| compound | symmetry | system | theory | remark | result |
|---|---|---|---|---|---|
| orthorhombic Al4As2InP3 | Imm2, orthorhombic | - | PBEsol | - | hole mass (harmonic mean over directions) 0.285 m_e |
| monoclinic LiScI4 (lithium scandium iodide) | C2/m, monoclinic | free-standing 2D crystal, N = 4 layers | HSE06+D3 | doubtful | hole mass (harmonic mean over directions) 0.811 m_e |
| orthorhombic AsPSb2Sr6 | Pmm2, orthorhombic | - | r2SCAN | - | hole mass (harmonic mean over directions) 0.851 m_e; energy of mixing from Sr3AsSb and Sr3PSb in the Pmmn structure 0.931 meV/atom |
| monoclinic Pb6SSe3Te2 | C2, monoclinic | - | r2SCAN | doubtful | hole mass (harmonic mean over directions) 0.130 m_e |
| trigonal BeCl6SbTl | P3, trigonal | free-standing 2D crystal, 1-layer-thick film | r2SCAN | - | hole mass (harmonic mean over directions) 2.535 m_e |
| monoclinic Ag2GaGeInO6 | C2, monoclinic | - | TASK | - | hole mass (harmonic mean over directions) 1.858 m_e |
| tetragonal As2BiK4Mg4Sb | I4mm, tetragonal | - | r²SCAN+SOC | doubtful | hole mass (harmonic mean over directions) 0.496 m_e |
| orthorhombic Sr2MgSb2 (strontium magnesium antimonide) | Cmc2_1, orthorhombic | - | SCAN+rVV10 | - | hole mass (harmonic mean over directions) 0.573 m_e |
| trigonal Ba3NbO9SrTa | P3m1, trigonal | - | PBEsol | doubtful | hole mass (harmonic mean over directions) 1.819 m_e |
| Lu3In3Te2Se4 | P1 | - | r2SCAN | - | hole mass (harmonic mean over directions) 0.437 m_e; energy of mixing from LuInSe2 and LuInTe2 in the R3m structure 1.166 meV/atom |
| monoclinic Hf3S2Se6Zr | Pm, monoclinic | - | TPSS | - | hole mass (harmonic mean over directions) 0.274 m_e |
| BaSr2V2O8 | R3m | - | PBEsol | - | hole mass (harmonic mean over directions) 2.228 m_e |
| orthorhombic AuSnInSe3 (gold tin indium selenide) | Cmcm, orthorhombic | - | LDA | - | hole mass (harmonic mean over directions) 0.334 m_e |
| tetragonal CaTiO3 | I4/mcm | - | r2SCAN | doubtful | hole mass (harmonic mean over directions) 1.899 m_e |
| monoclinic Ga5InSSe5 | Cm, monoclinic | - | mBJ | - | hole mass (harmonic mean over directions) 0.438 m_e |
| monoclinic Sn2PtS6 (tin platinum sulfide) | C2/m, monoclinic | free-standing 2D crystal, N = 2 layers | LDA | - | hole mass (harmonic mean over directions) 0.498 m_e |